First-principles data

HSE06 ΔSCF on r²SCAN+rVV10 geometries predicts that a surface Hf atom (bonded to 6 O, and to O of the adsorbate; 2.0 Å below the adsorbate-free surface's top heavy atom) beside intact adsorbed acetylacetone (enol) on hydroxylated m-HfO2(-111) surface with terminal OH, bridging OH and H2O coverages of 2.3, 2.3 and 2.3 nm⁻² (adsorption density 0.76 nm⁻²) (remark: its lab check passed, but had no case like this; at best metastable, as a reacted form is lower; less sure for a transition metal in a compound) has a Hf 4f7/2 BE shift from the substrate signal of 0.30 eV. r²SCAN on HSE06 geometries gives Hf on Al's site next to a vacancy of Al in alpha-Al2O3 [R-3c] (charge +2, spin 2, about C1 symmetry, nucleus: O with 3 Al at 1.84 to 2.01 Å, 3.07 Å from the atom with the most spin) (remark: the ground state is unsure; in a test radical the isotropic part was over 25% off the all-electron value) a ¹⁷O hyperfine coupling (Axx + Ayy + Azz)/3 of -21.1 MHz and an axial component of the ¹⁷O hyperfine tensor, (A∥ − A_iso)/2 of -26.0 MHz. RPBE//rev-vdW-DF2 predicts that the reaction Ir(C2H4)2(acac)* → Ir(C2H4)(acac)* + C2H4* on Ir(111) precovered with 5.6 NH per nm² (1.61 nm² cell, acac: acetylacetonate) (remark: the layer has a lower arrangement that the search missed; the layer rearranges into a higher form than its reference, and a lower one may exist; the search may have missed a lower arrangement of the layer; any barrier to entering the layer is left out) has an ETS − E(gas-phase reactant) of 2.65 eV. hybrid DFT (HSE06) gives an O vacancy near the interface of SiO2 on Si0.25Ge0.75(001) at its own lattice constant (site in the amorphous SiO2 film, 0.5 Å off interface 2, CN = 2 (Si)) (remark: one site in one model) a total spin magnetic moment (q = 0) of 0.00 Bohr magnetons and a minimum silicon–silicon separation across the vacancy in the 0 charge state of 2.41 Å. DFT (r2SCAN) predicts that an O atom (bonded to 2 Ga and 1 Zn; to 2 Ga and 2 Zn without the defect; 2.72 Å from the defect) at an O vacancy (charge 0; the missing O was bonded to 4 Zn; nearest metals Zn at 1.8 Å, Zn at 1.8 Å, Zn at 1.9 Å, Zn at 3.0 Å and Ga at 3.3 Å) in amorphous Ga-Zn oxide (Ga:Zn = 1:1) (remark: not checked against measurements; a learned potential made the glass; with the core hole its sign may differ) has an initial-state O 1s core-level shift (CLS) from the mean O binding energy in the defect-free film of 0.03 eV and an initial-state chemical shift of the O 1s XPS binding energy from the same atom's defect-free value of 0.03 eV. HSE06 (relaxed in HSE06) gives interstitial O in amorphous In-Ga-Zn oxide (In:Ga:Zn = 2:1:2) (at a site where it rests at charge 0 as a peroxide ion, with O bonded to Zn at 1.99 Å, Zn at 2.05 Å, and O bonded to Ga at 2.10 Å, In at 2.24 Å, Zn at 2.25 Å) (remark: a learned potential made the glass; not checked against measurements, and a related check on crystals missed; one site in one model) a defect correlation energy U_eff of -0.88 eV. DFT-PBEsol gives the band of the rock of CH3 bonded to Si (the highest in wavenumber of 4 such; 3 modes per cell) at the reacting site after the step N-H* + SiMe3(NMe2) → N-SiMe3* + HNMe2 on a-Si3N4 surface model with NH2 and NH terminations (areal densities of 4.3 and 4.3 nm⁻², respectively) (1.2 nm² supercell) (remark: not checked against measurements; one small patch, and a learned potential made the glass; the product may have lower forms; rough, from few k-points) an in-plane infrared intensity Ix + Iy per cell of 370 km/mol. r²SCAN + T-matrix and Boltzmann transport gives nitrogen on the oxygen site in B4 zinc oxide (charge state 0, 1 unpaired electron, isotropic average) (remark: this method missed its lab check; leaves out scattering by the defect's spin or reorientation; the change in the bonds probably reaches beyond the atoms calculated) a concentration of defects at which the phonon thermal conductivity at 300 K falls by 10% of 7.3e+19 per cm³ and a concentration of defects at which the phonon thermal conductivity at 300 K falls by 50% of 8.9e+20 per cm³. DD-PBE0 predicts that (O2)_i in amorphous In–Ga–Zn–O (In:Ga:Zn = 3:1:1) (next to a void, where at charge 0 it settles as triplet-state O2, both O atoms lacking metal bonds, Fermi level at the bottom of the conduction band, O2 gas as the reference state) (remark: a learned potential made the glass; not checked against measurements, and a related check on crystals missed; without dispersion; one site in one model; includes a lasting rearrangement of the glass) has a formation energy in charge state -2 of -0.55 eV. r²SCAN + one-dimensional multiphonon theory with HSE06 coupling gives vanadium on the silicon site neighboring a vacant silicon site in 4H-silicon carbide (at the h site of Si and the k site of Si, spin moment 1 μB in charge state 0 and 2 μB in charge state -1) (remark: the same atoms are lower as another defect; the spin is unsure; may be a broken-symmetry spin state; other routes probably dominate; such values missed their lab check badly, and real capture can be far faster) an electron-capture cross section of the 0 charge state at 300 K, direct multiphonon process of 3.4e-24 cm² and a direct nonradiative multiphonon hole capture cross section at T = 300 K, initial charge state -1 of 2e-18 cm². PBEsol ΔSCF on r²SCAN+rVV10 geometries gives a C atom (bonded to O and 2 C) of intact adsorbed acetylacetone (enol) on bare GaN(10-10) (coverage 1.01 per nm²) (remark: not checked against measurements; at best metastable, as a reacted form is lower; less sure, as electrons probably drifted into a level that the hole pulls down) a C 1s CLS (ref. C in gas-phase acacH, bonded to O and 2 C, heavy-neighbour distances 1.25, 1.43 and 1.50 Å) of -1.06 eV. transition-state theory on r²SCAN+rVV10 predicts that the reaction Si-O + CH3OH → Si-OCH3 + H-O of one molecule with one Si-O bond in amorphous phase of HfSiO4 (for one 1.6 Å Si–O bond chosen for a low-energy transition state, attacked Si bonded to 4 O, leaving O bonded to 1 Si and 1 Hf with a bond angle of 151°) (remark: not checked against measurements; a learned potential made the glass; other bonds change too; includes the molecule's move from another atom, where it may react more easily; the attacked bond doesn't fully break; no tunnelling or back reaction) has a log10(A/s⁻¹) at 25 °C (ZPE term included in A) of 14.8, a log10(A/s⁻¹) at 400 °C (ZPE term included in A) of 13.7 and a log10(A/s⁻¹) at 900 °C (ZPE term included in A) of 13.4. ωB97M-V/SMD//B3LYP-D4 with no outer waters predicts that the monoanion [As(C3H3O4)2(OH)4]⁻ in water solution (octahedral, singlet, ligand bound by 2 carboxyl O, protonated at carboxyl O ×2; ligand, in any protonation state: malonate) has an E(HOMO) of -10.404 eV, a LUMO eigenvalue (state may have diffuse character) of 0.631 eV, a continuum solvation energy of -311.2 kJ mol⁻¹ and a dipole moment in the center-of-mass frame of 17.01 D. LAK on r²SCAN geometries gives GaAlAs2 (P-4m2) doped with beryllium to 6.8×10²⁰ cm⁻³ (6.25% of the aluminum sites) (ordered alloy, periodically repeated neutral dopants, lattice constants fixed at the undoped r2SCAN values, no SOC) (remark: the same calculation in HSE06 missed its lab check) an increase in the optical gap ΔEg,opt (undoped host, rigid bands, equal hole density) of 0.220 eV, a conductivity effective mass of the undoped host with the same number of holes in the rigid-band model of 0.498 mₑ and a rigid-band unscreened plasma energy of the pristine host at equal hole density of 1.38 eV. hybrid DFT (HSE06) predicts that Ru_W + H adatom pair in a suspended 2H-WS2 monolayer (remark: such sites, shapes and spins missed their lab check) has a spin magnetic moment per supercell, charge state +1 of 0.0 Bohr magnetons, a nearest-neighbor Ru–S distance in charge state +1 of 2.31 Å, a QB(Ru) at q = +1 of 0.46 e, a nearest-neighbor H–S distance in charge state +1 of 1.36 Å, a H height above the top atomic layer in charge state +1 of 1.10 Å and a QB(H) at q = +1 of 0.01 e. ωB97X-D3(BJ) predicts that the reactant complex of the gas-phase protolysis SnCl4 + (CH3)3CNH2 → Sn((CH3)3CNH)Cl3 + HCl (singlet) has a distance between the H and Cl atoms that become bonded in the reaction of 2.62 Å and a H-Cl MBO (bond formed on reaction) of 0.02.